Within HSE06, lithium replacing aluminum in corundum (alumina) is found to have a closest lithium–oxygen distance, charge state +1 of 1.94 Å, a distance of the Li atom from the lattice site, charge +1 of 0.12 Å, a closest lithium–oxygen distance, charge state 0 of 1.82 Å, a distance of the Li atom from the lattice site, charge 0 of 0.20 Å, a closest lithium–oxygen distance, charge state -2 of 1.91 Å and a distance of the Li atom from the lattice site, charge -2 of 0.14 Å.

Within r²SCAN molecular dynamics, one impact of a neutral 5 eV F atom on clean monoclinic HfO<sub>2</sub>(-111) surface (incident along the normal, aimed at a point 0.1 Å from the highest Hf atom, on a line that passes 1.69 Å from O at the top and 0.10 Å from Hf 0.9 Å below the top, slab at 0 K) (remark: one trajectory, not a mean) is found to have a maximum fluorine penetration past the outermost surface atom (negative if short of it) of -0.59 Å, a nearest approach of the impinging particle to any hafnium atom of 1.49 Å and a nearest approach of the impinging particle to any oxygen atom of 1.85 Å.

Within r²SCAN, Pd on Ta's site in Ta in Im-3m is found to have a relaxation volume V<sub>rel</sub> calculated with a supercell of 216 lattice sites of -4.1 Å3, a distance from the point-defect atom to the closest tantalum atom of 2.87 Å and a Q<sub>Bader</sub>(Pd), defect atom of -1.33 e.

the Σ5 (210) twin boundary in B20 CoSi was studied in r²SCAN + Landauer transport (remark: this method missed its lab check on pure metals' clean boundaries; sensitive to the cell, as the crystal has few channels; may not be converged), where its specific resistance (resistance × area) equals 50.4 fΩ m², its R̄ equals 76.9 % and its Landauer conductance divided by cross-sectional area equals 0.01525 ×10¹⁵ S/m².

An O atom (bonded to 1 In and 2 Ga; 2.54 Å from the defect) at an O vacancy holding one H (charge -1; as H on metal; the missing O was bonded to 1 In and 3 Ga; nearest metals In at 2.0 Å, Ga at 2.1 Å, Ga at 2.2 Å, Ga at 2.4 Å and Ga at 3.2 Å) in amorphous In-Ga oxide (In:Ga = 1:2) was studied in r²SCAN (remark: such values missed their lab check; a learned potential made the glass; metals trap two of the electrons, and in HSE06 such forms are almost never as stable as charge +1), where its oxygen-17 quadrupolar coupling C_Q equals 5.36 MHz and its electric field gradient asymmetry parameter equals 0.25.

Within scalar-relativistic r²SCAN, a single gas-phase pair of neutral H and P atoms (energetically lowest electronic state obtained) is found to have a HOMO energy at 0.25 Å of -6.80 eV, a HOMO energy at 0.3 Å of -6.84 eV, a HOMO energy at 0.35 Å of -6.96 eV, a HOMO energy at 0.4 Å of -7.15 eV, a HOMO energy at 0.45 Å of -7.35 eV and a HOMO energy at 0.5 Å of -7.18 eV.

Within rev-vdW-DF2, surface-bound SiCl<sub>2</sub>CH<sub>3</sub> on silicon-terminated TaSi<sub>2</sub>(10-12) (remark: this method missed its lab check) is found to have a ΔE<sub>form</sub> (ref. CH<sub>4</sub>(g), SiH<sub>4</sub>(g), HCl(g), H<sub>2</sub>(g)) of -2.27 eV.

the gas-phase reaction BHI2 → BI2 + H was studied in a collision-limit estimate on r²SCAN-D4//PBE0-D3(BJ) with Lindemann falloff (remark: not checked against measurements), where its decadic logarithm of the maximum rate coefficient in s⁻¹ at 300 °C in 100 Pa of N<sub>2</sub> equals -23.6.

a free-standing α-Ga<sub>2</sub>O<sub>3</sub>(01-12) slab (corundum, R-3c) with 8 cation layers (Miller indices referred to a 5.0 × 5.0 × 13.4 Å cell, 3 H<sub>2</sub>O adsorbed per 27 Å² surface cell on each side) was studied in one-shot HSE06 on r²SCAN+rVV10 orbitals and geometries (remark: the same calculation in r2SCAN+rVV10 missed its lab check), where its surface energy per unit area (mean of both faces, relative to the crystal and free H2O at 0 K) equals -0.43 J/m^2 and its total-energy change on adsorption per H<sub>2</sub>O added to the pristine slab (negative if stabilizing) equals -1.008 eV.

Within scalar-relativistic CCSD(T), an isolated pair of neutral He and Ga atoms (lowest electronic state found, relative to the separate atoms) (remark: not checked against measurements) is found to have a V(r = 1.3 Å) of 4.029 eV, a V(r = 1.4 Å) of 2.865 eV, a V(r = 1.5 Å) of 2.077 eV, a V(r = 1.6 Å) of 1.526 eV, a V(r = 1.8 Å) of 0.840 eV and a V(r = 2 Å) of 0.458 eV.

Within r²SCAN, Ni diffusion along the Σ5 (310)[001] symmetric tilt grain boundary in fcc Al (remark: this method missed its lab check) is found to have an activation energy Q for diffusion parallel to [001], incl. any defect formation of 1.01 eV, an activation energy Q for diffusion parallel to [1-30], incl. any defect formation of 1.62 eV, a change in diffusion activation energy from bulk to boundary (direction of lowest activation energy) of -0.74 eV and an activation energy of the triple product sδD_gb minus that of bulk diffusion (easiest direction) of -1.66 eV.

Within HISS, F on O's site in amorphous InGaZnO4 of low density (4.75 g/cm³) (at an O site originally bonded to Ga at 1.82 Å, In at 2.15 Å, In at 2.16 Å) (remark: a learned potential made the glass; not checked against measurements; one site in one model; includes a lasting rearrangement of the glass) is found to have a transition level ε(+1/-1) measured down from the CBM of 0.10 eV.

ScCl<sub>3</sub>⁻ formation through loss of neutral PH<sub>3</sub> in DEA to gaseous ScCl<sub>3</sub>(PH<sub>3</sub>) was studied in CCSD(T)//ωB97X-D3(BJ) (remark: not checked against measurements), where its reaction threshold energy from thermochemistry at 0 K equals -0.79 eV.

Within r²SCAN molecular dynamics, one impact of a neutral 14.3 eV Xe atom on clean Pt(111) surface (incidence angle 45° from the surface normal, impact parameters 1.84 and 1.91 Å to two top-layer Pt atoms, slab at 0 K, depth measured from the topmost host atom, positive inward) (remark: one trajectory, not a mean) is found to have an increase in potential energy at t = 90.2 fs of 3.72 eV, an increase in potential energy at t = 108.2 fs of 4.43 eV, an increase in potential energy at t = 116.3 fs of 4.80 eV, an increase in potential energy at t = 129.3 fs of 3.60 eV, an increase in potential energy at t = 170.5 fs of 3.76 eV and an increase in potential energy at t = 210.8 fs of 4.47 eV.

dual cation-doped m-ZrO<sub>2</sub> (P21/c) with Gd on 12.5% and Ce on 6.25% of cation sites and charge-compensating vacancies on 3.12% of O sites (unstressed, disorder represented by a single Zr<sub>26</sub>Gd<sub>4</sub>Ce<sub>2</sub>O<sub>62</sub> quasirandom cell) was studied in PBEsol (remark: not checked against measurements), where its smallest pseudocubic lattice constant equals 5.219 Å, its intermediate pseudocubic lattice constant equals 5.231 Å and its longest pseudocubic lattice parameter equals 5.378 Å.

Within scalar-relativistic r²SCAN, an isolated pair of neutral Br and Hf atoms (lowest electronic state found, positive if the Hf end is positive) is found to have a dipole at 0.35 Å internuclear separation of -0.43 D, a dipole at 0.4 Å internuclear separation of 1.71 D, a dipole at 0.45 Å internuclear separation of 3.90 D, a dipole at 0.5 Å internuclear separation of -1.63 D, a dipole at 0.6 Å internuclear separation of -1.75 D and a dipole at 0.7 Å internuclear separation of -2.06 D.

Within RPBE ΔSCF on r²SCAN+rVV10 geometries, a C atom (in C6H15InN; bonded to 2 H, N and C) of reacted (3-dimethylaminopropyl)dimethylindium (split into C6H15InN (on Cu) and CH3 (on Cu)) on clean Cu(111) surface (adsorbed at an areal density of 1.14/nm²) (remark: its lab check passed, but had no case like this; other products may be lower) is found to have a BE(C 1s) relative to the Fermi edge with single-line experimental calibration of 285.70 eV.

The reaction [C4H9S]* + Mo(NtBu)2(NMe2)2 → NMe2* + [C4H9S]Mo(NtBu)2(NMe2) (Mo(NtBu)2(NMe2)2 = bis(tert-butylimido)bis(dimethylamido)molybdenum) at a full inhibitor layer of butanethiol (bound by BuSH → C4H9S* + ½ H2; 5.9 per nm²), less one molecule per cell, on clean Mo(110) surface (1.54 nm² supercell, gas pressure 10 Pa) was studied in transition-state theory on r²SCAN+rVV10 (remark: not checked against measurements; an inhibitor lifts off the surface, over an unknown barrier; from a constrained structure, not a true saddle; its electronic state is in doubt; the final products' energy is unknown; with estimated vibrations), where its log10 of the net turnover frequency in s⁻¹ at 150 °C, neglecting competing reactions equals -72.0, its log10 of the net turnover frequency in s⁻¹ at 250 °C, neglecting competing reactions equals -59.4 and its log10 of the net turnover frequency in s⁻¹ at 350 °C, neglecting competing reactions equals -50.9.

the gas-phase dissociative electron attachment e⁻ + C3H8 → iPr + H⁻ (parent molecule: propane) was studied in ωB97M-V//ωB97X-D3(BJ) (remark: not checked against measurements), where its reaction threshold energy from thermochemistry at 0 K equals 3.37 eV.

Within HSE06, aluminum replacing indium in bixbyite indium oxide (In site with O coordination number 6 and average bond distance 2.18 Å, supercell moment 1 μB for charge +1, 0 μB for charge 0, metastable atomic arrangement for charge +1) is found to have a mass-weighted atomic displacement between the relaxed +1 and 0 charge states of 2.68 amu^½ Å and a largest single-atom relaxation between charge states +1 and 0 of 0.17 Å.

gaseous CrO2 (name: chromium dioxide) was studied in ωB97M-V without VV10//ωB97X-D3(BJ) (remark: not checked against measurements), where its isotropic static electronic polarizability equals 5.49 Å3.

the aqueous cleavage of the Si-N bond of Si(NH2)3-N(SiH3)2 (a cluster model of silicon nitride) by H3PO4 with H3O⁺ (3 further explicit waters, etchant at 1 mol/L, its parts already together, associative path) was studied in r²SCAN-D4/SMD//B3LYP-D4 (remark: this method missed its lab check; the change with temperature is unreliable; probably overstates the barrier, as another protonated group would leave first; ωB97M-V's Si-N barriers are far below those from measured etch rates), where its decadic logarithm of the Eyring–Polanyi rate per bond in s⁻¹ at 80 °C with the pre-formed etchant complex at 1 mol dm⁻³ equals 6.0 and its decadic logarithm of the Eyring–Polanyi rate per bond in s⁻¹ at 160 °C with the pre-formed etchant complex at 1 mol dm⁻³ equals 7.1.

Within rev-vdW-DF2, N(CH<sub>3</sub>)<sub>2</sub>-covered Al-terminated Al<sub>3</sub>Ti(110) (1.4 nm² of surface per periodic cell) (remark: not checked against measurements; the surface itself rearranges; may be far too high, as forms that rebuild the surface were set aside) is found to have a ΔE<sub>f</sub> per adsorbate at θ = 7.1 nm⁻² (ref. CH<sub>4</sub>(g), NH<sub>3</sub>(g), H<sub>2</sub>(g)) of 2.03 eV.

Within HISS, an H interstitial near the interface of pseudomorphic Al<sub>0.25</sub>Ga<sub>0.75</sub>N with GaN(0001) (2.5 Å inside GaN from interface 2, where its N face (000-1) meets Al<sub>0.25</sub>Ga<sub>0.75</sub>N, charge +1 geometry bonded to 1 N, charge -1 geometry bonded to 3 Ga) (remark: one site in one model; a metastable level in HSE06; the same calculation in HSE06 missed its lab check) is found to have a thermodynamic charge-state transition energy (0/-1) from the valence band top of GaN of 2.39 eV.